Within r2SCAN, trigonal K3LiCr2O8 (P-3m1, no. 164) is found to have an effective mass of electrons in the (001) plane of 8.1 m_e and an effective mass of electrons along the crystallographic c axis of 11 m_e.
orthorhombic Fe2WO6 (Pnnm, no. 58) was studied in r2SCAN+U, where its electron m* (∥ b) equals 2.4 m_e, its electron effective mass along the a axis equals 3.0 m_e and its effective mass of electrons along the crystallographic c axis equals 3.7 m_e.
orthorhombic CuHgSBr (Pmma, no. 51) was studied in r2SCAN+rVV10, where its electron effective mass along the a axis equals 0.24 m_e, its effective mass of electrons along the crystallographic c axis equals 0.32 m_e and its electron m* (∥ b) equals 0.47 m_e.
Within r2SCAN, triclinic La4Zr3O12 (P-1, no. 2) is found to have a me* at 20° from b of 1.5 m_e, a me* (10° from [011]) of 2.3 m_e and a conduction-band effective mass at 5° from the a axis of 16 m_e.
monoclinic MgCd(AsO4)F (C2/c, no. 15) was studied in r2SCAN, where its electron m* (∥ b) equals 0.34 m_e, its conduction-band effective mass at 12° from the a axis equals 0.37 m_e and its electron mass 12° off the ab-plane normal equals 0.40 m_e.
Within r2SCAN+rVV10, monoclinic SrMg5Br12 (C2/m, no. 12) is found to have an electron effective mass along the a axis of 0.29 m_e, an electron m* (∥ b) of 0.29 m_e and an effective mass of electrons along the ab-plane normal of 0.38 m_e.
monoclinic BaPb2GeCl8 (P2/m, no. 10) was studied in r2SCAN+rVV10, where its electron effective mass along the a axis equals 1.0 m_e, its effective mass of electrons along the ab-plane normal equals 3.1 m_e and its electron m* (∥ b) equals 9.9 m_e.
orthorhombic LaCuSnSeS2 (Cmcm, no. 63) was studied in r2SCAN, where its electron effective mass along the a axis equals 0.59 m_e, its electron m* (∥ b) equals 1.0 m_e and its effective mass of electrons along the crystallographic c axis equals 2.2 m_e.
Within r2SCAN+rVV10, rhombohedral Na4CdP2 (R-3m, no. 166) is found to have an effective mass of electrons in the (001) plane of 0.29 m_e and an effective mass of electrons along the crystallographic c axis of 0.17 m_e.
Within r2SCAN+U, rhombohedral TaV2MoO6 (R3, no. 146) is found to have an effective mass of electrons in the (001) plane of 4.6 m_e and an effective mass of electrons along the crystallographic c axis of 2.2 m_e.
Within r2SCAN, orthorhombic Li4VN3 (Ibca, no. 73) is found to have an electron effective mass along the a axis of 0.77 m_e, an effective mass of electrons along the crystallographic c axis of 2.9 m_e and an electron m* (∥ b) of 3.4 m_e.
YAl2B28 (P1) was studied in r2SCAN, where its me* at 20° from b equals 0.36 m_e, its conduction-band effective mass at 7° from the a axis equals 0.62 m_e and its electron mass 10° off the ab-plane normal equals 3.8 m_e.
Within r2SCAN, K4Mg3H10 (I4/mmm) is found to have an effective mass of electrons in the (001) plane of 0.54 m_e.
Within r2SCAN+rVV10, monoclinic CaPtH2F8 (C2/m, no. 12) is found to have an electron m* (∥ b) of 3.4 m_e and an effective mass of electrons along the crystallographic c axis of 23 m_e.
Within r2SCAN, MnGeOSe (P21/c) is found to have a conduction-band effective mass at 4° from the a axis of 1.1 m_e, an electron m* (∥ b) of 1.3 m_e and an electron mass 4° off the ab-plane normal of 1.7 m_e.
Within r2SCAN+rVV10, orthorhombic GaTa4Te6Se2 (Imm2, no. 44) is found to have an electron effective mass along the a axis of 0.83 m_e, an electron m* (∥ b) of 0.96 m_e and an effective mass of electrons along the crystallographic c axis of 1.3 m_e.